| formula | case | functional | remark | E(solute at its most stable site on either fracture surface) − E(solute on a substitutional site in bulk Ir) [eV] |
|---|---|---|---|---|
| Ru at the Ir Σ11 (113) symmetric tilt GB with [1-10] tilt axis (fcc) | Γ = 1/0.86 atoms/nm² | r2SCAN | not checked against measurements | -0.05 |